DFT results

At the hybrid DFT (HSE06) level, orthorhombic LuRu₂GeC (space group Cmcm) shows an average volume per atom of 15 Å3/atom.